DFT results

| Formula | System | Theory | Remark | Result |
|---|---|---|---|---|
| bare TiN(100) | surface Ti atom (bonded to 5 N, and to N of the adsorbate; 0.2 Å above the adsorbate-free surface's top heavy atom) beside the adsorbed product of the step SiMe3(NHSiMe3) → SiMe3* + NHSiMe3*, coverage 0.86 per nm² | RPBE ΔSCF on r²SCAN+rVV10 geometries | its lab check passed, but had no case like this; the program warned about the relaxation's electronic state; the product may have lower forms | ΔEB(Ti 2p3/2) relative to the substrate line 0.49 eV |
| bare C54-TiSi2(001) | surface Ti atom (bonded to 8 Si, and to Cl of the adsorbate; 0.1 Å above the adsorbate-free surface's top heavy atom; one of 2 alike) beside reacted MoCl5 (split into Cl3Mo (on Si and Ti) and 2 × Cl (on Ti)), coverage 0.64 per nm² | RPBE ΔSCF on r²SCAN+rVV10 geometries | its lab check passed, but had no case like this; the thin slab distorts; the surface is metastable, as it has a lower form; may be in another magnetic state; other products may be lower | ΔEB(Ti 2p3/2) relative to the substrate line 0.74 eV |
| bare anatase-phase TiO₂ (101) substrate | surface Ti atom (bonded to 5 O, and to I of the adsorbate; 0.8 Å below the adsorbate-free surface's top heavy atom; one of 3 alike) beside intact adsorbed HfI4, at a coverage of 0.86/nm² | r²SCAN ΔSCF on r²SCAN+rVV10 geometries | its lab check passed, but had no case like this; less sure, as electrons probably drifted into a level that the hole pulls down; less sure for a transition metal in a compound | ΔEB(Ti 2p3/2) relative to the substrate line -0.47 eV; final-state contribution to the Ti 2p3/2 core-level shift relative to the substrate peak -0.38 eV |